Calculated properties

According to r2SCAN, M-fergusonite SmTaO₄ has a second-order elastic constant C46 of -4.2 GPa. At the r2SCAN+U level, Ca₂Mn(PO₄)₂·2H₂O (P1̄) shows a second-order elastic constant C11 of 163 GPa, a second-order elastic constant C12 of 63.9 GPa, a second-order elastic constant C13 of 45.5 GPa, a second-order elastic constant C22 of 134 GPa, a second-order elastic constant C23 of 49.4 GPa and a second-order elastic constant C33 of 151 GPa. According to r2SCAN+rVV10, Rb4PdAs2S8 (P-1) has a second-order elastic constant C24 of -0.7 GPa, a second-order elastic constant C25 of 2.0 GPa, a second-order elastic constant C26 of -1.7 GPa, a second-order elastic constant C34 of -3.9 GPa, a second-order elastic constant C35 of 6.6 GPa and a second-order elastic constant C36 of 1.1 GPa. At the r2SCAN+rVV10 level, La₅YTe₆ (C2/m) shows a second-order elastic constant C46 of 29.2 GPa. At the r2SCAN level, kaliochalcite (KCu₂H₃S₂O₁₀) shows a second-order elastic constant C46 of 2.4 GPa. According to r2SCAN, ordered ScAs₀.₇₅P₀.₂₅ (Cmmm) has a second-order elastic constant C11 of 174 GPa, a second-order elastic constant C12 of 36.7 GPa, a second-order elastic constant C13 of 72.2 GPa, a second-order elastic constant C22 of 210 GPa, a second-order elastic constant C23 of 36.9 GPa and a second-order elastic constant C33 of 174 GPa. At the r2SCAN level, YRuGeSi (P21/m) shows a second-order elastic constant C44 of 60.9 GPa, a second-order elastic constant C55 of 40.3 GPa, a second-order elastic constant C66 of 71.8 GPa, a second-order elastic constant C15 of -15.4 GPa, a second-order elastic constant C25 of 14.2 GPa and a second-order elastic constant C35 of -24.8 GPa. At the r2SCAN+U level, CaZn3V4O12 (P-1) shows a second-order elastic constant C45 of -5.9 GPa, a second-order elastic constant C46 of -7.4 GPa and a second-order elastic constant C56 of 16.0 GPa. According to r2SCAN, Ag₂CuPO₄ (P1) has a second-order elastic constant C24 of -12.9 GPa, a second-order elastic constant C25 of -8.1 GPa, a second-order elastic constant C26 of -6.7 GPa, a second-order elastic constant C34 of -17.8 GPa, a second-order elastic constant C35 of -12.7 GPa and a second-order elastic constant C36 of 8.3 GPa. According to r2SCAN, Ba₄PtO (Cmcm) has a second-order elastic constant C44 of 10.8 GPa, a second-order elastic constant C55 of 9.2 GPa and a second-order elastic constant C66 of 4.8 GPa. At the r2SCAN+rVV10 level, C17H16N4 (Pc) shows a second-order elastic constant C11 of 14.9 GPa, a second-order elastic constant C12 of 9.3 GPa, a second-order elastic constant C13 of 7.7 GPa, a second-order elastic constant C22 of 26.2 GPa, a second-order elastic constant C23 of 7.6 GPa and a second-order elastic constant C33 of 20.7 GPa. According to r2SCAN+rVV10, CaNTe (P21/c) has a second-order elastic constant C11 of 32.3 GPa, a second-order elastic constant C12 of 6.3 GPa, a second-order elastic constant C13 of 9.6 GPa, a second-order elastic constant C22 of 63.6 GPa, a second-order elastic constant C23 of 26.7 GPa and a second-order elastic constant C33 of 61.8 GPa. At the r2SCAN+rVV10 level, La₅SnSe₄ (I4/m) shows a second-order elastic constant C16 of 25.8 GPa. At the r2SCAN level, TaCrMn (Imma) shows a second-order elastic constant C11 of 302 GPa, a second-order elastic constant C12 of 95.8 GPa, a second-order elastic constant C13 of 149 GPa, a second-order elastic constant C22 of 357 GPa, a second-order elastic constant C23 of 116 GPa and a second-order elastic constant C33 of 315 GPa. According to r2SCAN, Ba₂Ir₂Ge₂B (C2/m) has a second-order elastic constant C11 of 145 GPa, a second-order elastic constant C12 of 32.6 GPa, a second-order elastic constant C13 of 30.8 GPa, a second-order elastic constant C22 of 134 GPa, a second-order elastic constant C23 of 42.0 GPa and a second-order elastic constant C33 of 81.2 GPa. At the r2SCAN level, Zr(AsO₄)F (C2/m) shows a second-order elastic constant C11 of 212 GPa, a second-order elastic constant C12 of 51.9 GPa, a second-order elastic constant C13 of 104 GPa, a second-order elastic constant C22 of 271 GPa, a second-order elastic constant C23 of 54.2 GPa and a second-order elastic constant C33 of 237 GPa.